Calculated properties

CuSbS in Pnma by PET-OMAD-S (machine-learned potential) -> isotropic shear modulus μ (Hill approximation) 20.72 GPa, E_Hill 56.05 GPa, Poisson's ratio (Voigt–Reuss–Hill average) 0.352, longitudinal wave velocity of the polycrystalline aggregate 4.051 km/s, transverse acoustic velocity vT in polycrystalline form 1.935 km/s, Debye temperature from elastic constants 232.1 K
RuPtGeSi in Pmc21 by MACE-MPA-0 (machine-learned potential) -> isotropic shear modulus μ (Hill approximation) 65.84 GPa, E_Hill 174.0 GPa, Poisson's ratio (Voigt–Reuss–Hill average) 0.321, longitudinal wave velocity of the polycrystalline aggregate 4.808 km/s, transverse acoustic velocity vT in polycrystalline form 2.468 km/s, Debye temperature from elastic constants 331.9 K
Ga3PtBa in I4mm by SevenNet-l3i5 (machine-learned potential) -> isotropic shear modulus μ (Hill approximation) 15.65 GPa, E_Hill 42.94 GPa, single-crystal elastic constant C11 72.67 GPa, single-crystal elastic constant C12 34.86 GPa, single-crystal elastic constant C13 51.59 GPa, single-crystal elastic constant C33 97.39 GPa
AlAgSiTe4 in I-4 by PET-OMAD-S (machine-learned potential) -> isotropic shear modulus μ (Hill approximation) 19.37 GPa, E_Hill 48.49 GPa, single-crystal elastic constant C11 46.00 GPa, single-crystal elastic constant C12 22.83 GPa, single-crystal elastic constant C13 25.58 GPa, single-crystal elastic constant C33 54.19 GPa
GeSi3C3Sn in Cm by PET-OMat-S (machine-learned potential) -> isotropic shear modulus μ (Hill approximation) 98.57 GPa, E_Hill 239.9 GPa, Poisson's ratio (Voigt–Reuss–Hill average) 0.217, Vickers hardness HV from an empirical formula 14.88 GPa, longitudinal wave velocity of the polycrystalline aggregate 7.702 km/s, transverse acoustic velocity vT in polycrystalline form 4.631 km/s
AlInMgTe4 in I-4 by PET-MAD-S 1.6 (machine-learned potential) -> isotropic shear modulus μ (Hill approximation) 14.65 GPa, E_Hill 36.96 GPa, single-crystal elastic constant C11 37.55 GPa, single-crystal elastic constant C12 15.31 GPa, single-crystal elastic constant C13 22.34 GPa, single-crystal elastic constant C33 39.43 GPa
Ag3Pd2 in C2/m by EAM (force field) -> isotropic shear modulus μ (Hill approximation) 37.69 GPa, E_Hill 103.2 GPa, Poisson's ratio (Voigt–Reuss–Hill average) 0.369, longitudinal wave velocity of the polycrystalline aggregate 4.032 km/s, transverse acoustic velocity vT in polycrystalline form 1.836 km/s, Debye temperature from elastic constants 244.9 K
GaCdAsSe in R3m by PBEsol -> isotropic shear modulus μ (Hill approximation) 26.86 GPa, E_Hill 69.94 GPa, single-crystal elastic constant C11 96.24 GPa, single-crystal elastic constant C12 37.50 GPa, single-crystal elastic constant C13 36.51 GPa, single-crystal elastic constant C33 118.8 GPa
CuMgKSe2 in P2/c by PET-OMat-S (machine-learned potential) -> isotropic shear modulus μ (Hill approximation) 8.26 GPa, E_Hill 21.70 GPa, Poisson's ratio (Voigt–Reuss–Hill average) 0.314, longitudinal wave velocity of the polycrystalline aggregate 2.954 km/s, transverse acoustic velocity vT in polycrystalline form 1.538 km/s, Debye temperature from elastic constants 170.6 K
CaCdBr2 in R-3m by PET-OMat-S (machine-learned potential) (remark: doubtful: it relaxed to a cell whose proportions differ from the given one's by over 8%) -> isotropic shear modulus μ (Hill approximation) 2.68 GPa, E_Hill 7.26 GPa, single-crystal elastic constant C11 19.30 GPa, single-crystal elastic constant C12 5.30 GPa, single-crystal elastic constant C13 4.75 GPa, single-crystal elastic constant C33 11.00 GPa
Ag2ZnSiS4 in I-42m by PBEsol -> isotropic shear modulus μ (Hill approximation) 22.68 GPa, E_Hill 61.67 GPa, single-crystal elastic constant C11 87.90 GPa, single-crystal elastic constant C12 61.34 GPa, single-crystal elastic constant C13 64.94 GPa
W2TiSi2C5 in P3m1 by PET-MAD-S 1.6 (machine-learned potential) -> isotropic shear modulus μ (Hill approximation) 87.31 GPa, E_Hill 229.3 GPa, single-crystal elastic constant C11 313.6 GPa, single-crystal elastic constant C12 107.4 GPa, single-crystal elastic constant C13 151.2 GPa, single-crystal elastic constant C33 433.7 GPa
Cd4GeS5 in I4/mmm by PBEsol (remark: doubtful: differences from other cells or methods may come from unequal k-meshes, smearings or other settings) -> isotropic shear modulus μ (Hill approximation) 38.54 GPa, E_Hill 99.90 GPa, single-crystal elastic constant C11 129.9 GPa, single-crystal elastic constant C12 66.25 GPa, single-crystal elastic constant C13 48.65 GPa, single-crystal elastic constant C33 148.3 GPa
IrFe5 in C2/m by MACE-MPA-0 (machine-learned potential) -> isotropic shear modulus μ (Hill approximation) 88.12 GPa, E_Hill 230.3 GPa, Poisson's ratio (Voigt–Reuss–Hill average) 0.307, longitudinal wave velocity of the polycrystalline aggregate 5.506 km/s, transverse acoustic velocity vT in polycrystalline form 2.908 km/s, Debye temperature from elastic constants 416.8 K
LuGeTe3 in P-31m by SevenNet-0+D3(BJ) (machine-learned potential) -> isotropic shear modulus μ (Hill approximation) 11.33 GPa, E_Hill 30.19 GPa, single-crystal elastic constant C11 57.84 GPa, single-crystal elastic constant C12 26.93 GPa, single-crystal elastic constant C13 19.14 GPa, single-crystal elastic constant C33 35.62 GPa
GaPtRh2 in P4/mmm by PET-OMat-S (machine-learned potential) -> isotropic shear modulus μ (Hill approximation) 75.51 GPa, E_Hill 201.9 GPa, single-crystal elastic constant C11 277.9 GPa, single-crystal elastic constant C12 145.1 GPa, single-crystal elastic constant C13 189.2 GPa, single-crystal elastic constant C33 261.9 GPa
Cd4SSe2Te in P-4m2 by Stillinger-Weber (force field) -> isotropic shear modulus μ (Hill approximation) 28.46 GPa, E_Hill 72.02 GPa, single-crystal elastic constant C11 87.60 GPa, single-crystal elastic constant C12 26.91 GPa, single-crystal elastic constant C13 36.81 GPa, single-crystal elastic constant C33 84.23 GPa
InAu5Ag in Cm by PET-OMAD-S (machine-learned potential) -> isotropic shear modulus μ (Hill approximation) 23.32 GPa, E_Hill 66.15 GPa, frequency of the highest optical mode at Γ in the computed cell 140.3 1/cm, energy relative to the composition-weighted average of Ag6In and Au6In in their C2/m forms -22.51 meV/atom, Poisson's ratio (Voigt–Reuss–Hill average) 0.418, longitudinal wave velocity of the polycrystalline aggregate 3.176 km/s
AlInN2 in Pmm2 by PBEsol -> isotropic shear modulus μ (Hill approximation) 76.72 GPa, E_Hill 199.4 GPa, Poisson's ratio (Voigt–Reuss–Hill average) 0.300, Vickers hardness HV from an empirical formula 11.59 GPa, longitudinal wave velocity of the polycrystalline aggregate 6.974 km/s
AgRhIr2 in Pmm2 by PET-OMat-S (machine-learned potential) -> isotropic shear modulus μ (Hill approximation) 96.15 GPa, E_Hill 250.4 GPa, Poisson's ratio (Voigt–Reuss–Hill average) 0.302, longitudinal wave velocity of the polycrystalline aggregate 4.554 km/s, transverse acoustic velocity vT in polycrystalline form 2.424 km/s, Debye temperature from elastic constants 326.2 K
Cu3Sr2Ge in R-3m by MACE-MPA-0 (machine-learned potential) -> isotropic shear modulus μ (Hill approximation) 18.59 GPa, E_Hill 48.94 GPa, single-crystal elastic constant C11 81.46 GPa, single-crystal elastic constant C12 28.40 GPa, single-crystal elastic constant C13 33.23 GPa, single-crystal elastic constant C33 53.38 GPa
CsMgBiBr6 in P312 by SOGGA -> isotropic shear modulus μ (Hill approximation) 4.61 GPa, E_Hill 12.35 GPa, single-crystal elastic constant C11 23.28 GPa, single-crystal elastic constant C12 12.51 GPa, single-crystal elastic constant C13 9.43 GPa
YLa3TeSe3At4 in Cm by rVV10 -> isotropic shear modulus μ (Hill approximation) 7.49 GPa, E_Hill 20.41 GPa, frequency of the highest optical mode at Γ in the computed cell 173.2 1/cm, energy relative to the composition-weighted average of La4TeSe3At4 and Y4TeSe3At4 in their Cm forms 11.18 meV/atom, Poisson's ratio (Voigt–Reuss–Hill average) 0.363, mh* (harmonic average over directions) 0.511 mₑ
PdPtHf2 in P4/mmm by PET-MAD-S 1.6 (machine-learned potential) (remark: doubtful: it relaxed to a cell whose proportions differ from the given one's by over 8%) -> isotropic shear modulus μ (Hill approximation) 25.53 GPa, E_Hill 72.41 GPa, Poisson's ratio (Voigt–Reuss–Hill average) 0.418, longitudinal wave velocity of the polycrystalline aggregate 3.470 km/s, transverse acoustic velocity vT in polycrystalline form 1.299 km/s, Debye temperature from elastic constants 167.3 K
Al2InP2Sb in I-4m2 by PET-OMat-S (machine-learned potential) -> isotropic shear modulus μ (Hill approximation) 33.03 GPa, E_Hill 83.90 GPa, single-crystal elastic constant C11 113.0 GPa, single-crystal elastic constant C12 23.69 GPa, single-crystal elastic constant C13 45.78 GPa, single-crystal elastic constant C33 90.58 GPa
GaLuY3B3 in Cm by MACE-MPA-0 (machine-learned potential) -> isotropic shear modulus μ (Hill approximation) 34.93 GPa, E_Hill 87.19 GPa, frequency of the highest optical mode at Γ in the computed cell 645.5 1/cm, Poisson's ratio (Voigt–Reuss–Hill average) 0.248, longitudinal wave velocity of the polycrystalline aggregate 4.149 km/s, transverse acoustic velocity vT in polycrystalline form 2.401 km/s
Ga5N2P2As in R3m by PET-OMat-S (machine-learned potential) -> isotropic shear modulus μ (Hill approximation) 49.13 GPa, E_Hill 123.7 GPa, single-crystal elastic constant C11 147.3 GPa, single-crystal elastic constant C12 49.59 GPa, single-crystal elastic constant C13 44.83 GPa, single-crystal elastic constant C33 200.4 GPa
W10NbTa in P-1 by SevenNet-0 (machine-learned potential) -> isotropic shear modulus μ (Hill approximation) 32.82 GPa, E_Hill 94.78 GPa, frequency of the highest optical mode at Γ in the computed cell 189.8 1/cm, energy relative to the composition-weighted average of TaW5 and NbW5 in their C2/m forms -0.642 meV/atom, Poisson's ratio (Voigt–Reuss–Hill average) 0.444, longitudinal wave velocity of the polycrystalline aggregate 4.284 km/s
PbLi4Sb2 in R-3m by PET-MAD-S 1.6 (machine-learned potential) -> isotropic shear modulus μ (Hill approximation) 20.86 GPa, E_Hill 51.60 GPa, single-crystal elastic constant C11 65.49 GPa, single-crystal elastic constant C12 12.38 GPa, single-crystal elastic constant C13 21.59 GPa, single-crystal elastic constant C33 52.32 GPa
AuGeAs in R3m by PET-MAD-S 1.6+D3(BJ) (machine-learned potential) -> isotropic shear modulus μ (Hill approximation) 27.91 GPa, E_Hill 72.92 GPa, single-crystal elastic constant C11 83.49 GPa, single-crystal elastic constant C12 26.04 GPa, single-crystal elastic constant C13 32.60 GPa, single-crystal elastic constant C33 301.2 GPa
ZnC4H4S4 in C2 by PBEsol -> isotropic shear modulus μ (Hill approximation) 9.37 GPa, E_Hill 24.09 GPa, Poisson's ratio (Voigt–Reuss–Hill average) 0.286, longitudinal wave velocity of the polycrystalline aggregate 4.027 km/s, transverse acoustic velocity vT in polycrystalline form 2.205 km/s
NbV3O10 in Pm by MACE-MPA-0+D3(BJ) (machine-learned potential) -> isotropic shear modulus μ (Hill approximation) 36.93 GPa, E_Hill 96.01 GPa, frequency of the highest optical mode at Γ in the computed cell 972.9 1/cm, Poisson's ratio (Voigt–Reuss–Hill average) 0.300, longitudinal wave velocity of the polycrystalline aggregate 5.968 km/s, transverse acoustic velocity vT in polycrystalline form 3.191 km/s